Ta2GaSe2 (space group R-3m)
functional: optB88-vdW
average DOS within approximately ±0.2 eV of the Fermi level: 0.449 states/eV per atom

Mo2RhPt (space group Cmmm)
functional: PBEsol
average DOS within approximately ±0.2 eV of the Fermi level: 0.754 states/eV per atom
mean magnitude of the group velocity on the Fermi surface: 4.526 10⁵ m/s

Ag2SrO2 (space group P-3m1, no. 164), lattice fixed to that of Na2SrO2
functional: PBEsol
average DOS within approximately ±0.2 eV of the Fermi level: 0.364 states/eV per atom
Voigt–Reuss–Hill shear modulus: 32.08 GPa
VRH Young's modulus: 87.72 GPa
second-order elastic constant C11: 151.3 GPa
second-order elastic constant C12: 76.22 GPa
second-order elastic constant C13: 102.2 GPa

SrMoF6 (space group Fm-3m, no. 225)
functional: r²SCAN
average DOS within approximately ±0.2 eV of the Fermi level: 0.979 states/eV per atom
spin polarisation of the electronic states near the Fermi level: 100 %
maximum local spin moment: 1.301 μB

Hf4InC2As (space group P-6m2, no. 187)
functional: LDA
average DOS within approximately ±0.2 eV of the Fermi level: 0.399 states/eV per atom

dihafnium silicide (space group I4/mcm, no. 140)
functional: r²SCAN
average DOS within approximately ±0.2 eV of the Fermi level: 0.340 states/eV per atom

Sr3C (space group Cmme, no. 67), under 0.5 GPa pressure
functional: N12
average DOS within approximately ±0.2 eV of the Fermi level: 1.048 states/eV per atom

Y6C2N (space group C2/m), +1.5% biaxial strain in the (010) plane
functional: r²SCAN
average DOS within approximately ±0.2 eV of the Fermi level: 0.702 states/eV per atom
total energy per atom referenced to zero strain: 4.933 meV per atom
mean in-plane normal stress in the tension-positive convention: 2.303 GPa

ScMgAg2Au3 (space group C2, no. 5)
functional: HSE12s
average DOS within approximately ±0.2 eV of the Fermi level: 0.354 states/eV per atom

CdGeS2 (space group P4/mmm, no. 123)
functional: r²SCAN
average DOS within approximately ±0.2 eV of the Fermi level: 0.045 states/eV per atom
Voigt–Reuss–Hill shear modulus: 41.84 GPa
VRH Young's modulus: 106.0 GPa
second-order elastic constant C11: 131.1 GPa
second-order elastic constant C12: 61.87 GPa
second-order elastic constant C13: 35.06 GPa

V3PtB4 (space group Pmmm, no. 47)
functional: LDA
average DOS within approximately ±0.2 eV of the Fermi level: 0.819 states/eV per atom

NbTiN (space group P4/nmm)
functional: HSE06
average DOS within approximately ±0.2 eV of the Fermi level: 0.273 states/eV per atom
Voigt–Reuss–Hill shear modulus: 104.7 GPa
VRH Young's modulus: 272.0 GPa
second-order elastic constant C11: 403.2 GPa
second-order elastic constant C12: 179.9 GPa
second-order elastic constant C13: 150.3 GPa

Ru7Ga3 (space group C2/m, no. 12)
functional: PBEsol
average DOS within approximately ±0.2 eV of the Fermi level: 0.824 states/eV per atom
Voigt–Reuss–Hill shear modulus: 79.15 GPa
VRH Young's modulus: 215.5 GPa
Poisson's ratio (Voigt–Reuss–Hill average): 0.361
polycrystalline P-wave velocity: 5.696 km/s
transverse acoustic velocity vT in polycrystalline form: 2.657 km/s

FeCoPtNi (space group Pmmm, no. 47), +1% equibiaxial strain in (001), other strain components zero
functional: r²SCAN
average DOS within approximately ±0.2 eV of the Fermi level: 0.515 states/eV per atom
spin polarisation of the electronic states near the Fermi level: -44.02 %
maximum local spin moment: 3.158 μB

MoIrNi (space group P21/m), -1% biaxial strain in the (001) plane
functional: HSE06
average DOS within approximately ±0.2 eV of the Fermi level: 0.540 states/eV per atom
total energy per atom referenced to zero strain: 3.878 meV per atom
mean in-plane normal stress in the tension-positive convention: -4.560 GPa

Lu5SbBi4 (space group I4/m), on the lattice of Y5SbBi4
functional: r²SCAN
average DOS within approximately ±0.2 eV of the Fermi level: 0.107 states/eV per atom

Co3Ge2S2 (space group R-3m, no. 166), +6.75% shear deformation between [0001] and [1-100]
functional: LDA
average DOS within approximately ±0.2 eV of the Fermi level: 0.632 states/eV per atom
spin polarisation of the electronic states near the Fermi level: 11.77 %
maximum local spin moment: 0.138 μB
total energy per atom referenced to zero strain: 14.78 meV per atom
tangential stress: 5.372 GPa

VSn2Se6 (space group C2/m, no. 12), uniaxial ε_[010] = +3%, ε⊥ = 0
functional: rev-vdW-DF2
average DOS within approximately ±0.2 eV of the Fermi level: 0.587 states/eV per atom
spin polarisation of the electronic states near the Fermi level: 49.54 %
maximum local spin moment: 0.932 μB
total energy per atom referenced to zero strain: 5.183 meV per atom
σ (uniaxial, tension positive): 2.241 GPa

Sr2Cr2O5 (space group Pmmm, no. 47), collinear AFM, moments changing sign from one (001) plane to the next
functional: LDA
remark: doubtful
average DOS within approximately ±0.2 eV of the Fermi level: 0.492 states/eV per atom
spin polarisation of the electronic states near the Fermi level: -27.43 %
maximum local spin moment: 2.308 μB

IrNiCu2 (space group C2/m), +2% biaxial strain in the (100) plane, other dimensions held
functional: r²SCAN
average DOS within approximately ±0.2 eV of the Fermi level: 0.987 states/eV per atom
mean magnitude of the group velocity on the Fermi surface: 2.834 10⁵ m/s
mean in-plane normal stress in the tension-positive convention: 10.01 GPa

PdCu2Al3 (space group P4/mmm, no. 123)
functional: r²SCAN
average DOS within approximately ±0.2 eV of the Fermi level: 0.219 states/eV per atom

Nb2GaC MAX phase (space group P63/mmc), +0.5% uniaxial strain along [0001]
functional: r²SCAN+SOC
average DOS within approximately ±0.2 eV of the Fermi level: 0.419 states/eV per atom
total energy per atom referenced to zero strain: 0.192 meV per atom
σ (uniaxial, tension positive): 0.988 GPa

IrPb2 (space group Fm-3m, no. 225)
functional: BLYP
average DOS within approximately ±0.2 eV of the Fermi level: 0.509 states/eV per atom
mean magnitude of the group velocity on the Fermi surface: 6.558 10⁵ m/s
Voigt–Reuss–Hill shear modulus: 19.93 GPa
VRH Young's modulus: 54.32 GPa
second-order elastic constant C11: 106.7 GPa
second-order elastic constant C12: 45.40 GPa

La3BiSe2 (space group P-3m1), +1% biaxial strain in the (0001) plane
functional: PBEsol
average DOS within approximately ±0.2 eV of the Fermi level: 0.492 states/eV per atom
total energy per atom referenced to zero strain: 1.507 meV per atom
mean in-plane normal stress in the tension-positive convention: 0.828 GPa